Computed values

Q: What does DFT (r2SCAN) give for InGaZnO₄:W (R3m) at a doping concentration of 4.9×10²⁰ cm⁻³ (4% of Zn replaced) (Ga and Zn separated into different layers, periodic neutral dopants, undoped r2SCAN lattice parameters, site sym. 3m, w/o SOC) (remark: not checked against measurements)?
A: The mean energy of the second-lowest majority-spin W d level in the conduction band (above the valence band edge) is 4.36 eV, the bottom of the second-lowest majority-spin W d level in the conduction band (above the valence band edge) is 4.32 eV, the top of the second-lowest majority-spin W d level in the conduction band (above the valence band edge) is 4.41 eV, the filling of the second-lowest majority-spin W d level in the conduction band is 0.0 % and the share on W of the second-lowest majority-spin W d level in the conduction band is 51 %.